{"compound": "BaV2F6", "space_group": "P63/mmc", "method": "r2SCAN+U", "largest atomic moment [μB]": 2.19, "magnetisation [T]": 0.00, "lead of parallel spins over the best other order [meV per magnetic atom]": -67.8}
{"compound": "Li2MgAu", "space_group": "F-43m, no. 216", "method": "DFT-r2SCAN", "net moment [μB per atom]": 0.0}
{"compound": "perovskite SmTiO3", "method": "DFT-r2SCAN", "remark": "4f moments left out; the magnetic order is undecided", "largest atomic moment [μB]": 0.65, "magnetisation [T]": 0.20, "lead of parallel spins over the best other order [meV per magnetic atom]": 8}
{"compound": "NiIr5Si2", "space_group": "Fmm2, no. 42", "method": "DFT-r2SCAN", "energy of formation [eV per atom]": -0.4}
{"compound": "PrNi5", "space_group": "P6/mmm", "method": "DFT-r2SCAN", "remark": "4f moments left out", "net moment [μB per atom]": 0.3}
{"compound": "CsAu5Te3", "space_group": "P21/m, no. 11", "method": "r2SCAN+rVV10", "volume [Å³ per atom]": 31}
{"compound": "CsErO(OH)2", "space_group": "Cmc21", "method": "DFT-r2SCAN", "remark": "4f moments left out", "net moment [μB per atom]": 0.0}
{"compound": "NaCu3Se2", "space_group": "P4/nmm", "method": "DFT-HSE06", "volume [Å³ per atom]": 18}
{"compound": "MnFeSe2", "space_group": "Cm, no. 8", "method": "r2SCAN+rVV10", "volume [Å³ per atom]": 23}
{"compound": "TbMoO4Cl", "space_group": "C2/m, no. 12", "method": "DFT-r2SCAN", "volume [Å³ per atom]": 17}
{"compound": "layered LiVO2", "space_group": "R-3m", "method": "r2SCAN+U", "bulk modulus [GPa]": 130}
{"compound": "Cs2CuInBr6", "space_group": "P4/mmm", "method": "HSEsol", "computed band gap [eV]": 0.1}